Calculated properties

a vacuum-separated Hf0.5Zr0.5O2 (101) slab containing 6 cation planes and constructed from the tetragonal structure (space group P42/nmc) (indexed on a 3.6 × 3.6 × 5.2 Å cell, Hf and Zr in alternate planes, bare, doped with 1 Ge for Hf per 45 Å² cell, dopants in the second cation layer) was studied in r2SCAN on r2SCAN+rVV10 geometries (remark: the same calculation in r2SCAN+rVV10 missed its lab check), where its segregation energy from the film's middle (negative if favorable) equals 0.004 eV per Ge.